Simulation summary

GGA-PBE run on Al₅Ga₃Te₄Se₄, two-dimensional (2D) nanosheet (remark: doubtful) finished: ionization potential = 5.11 eV
GGA-PBE run on (1 0 0) orthorhombic InGaAlAs₃ surface (Imm2), film 4.2 angstroms in thickness finished: ionization potential = 5.18 eV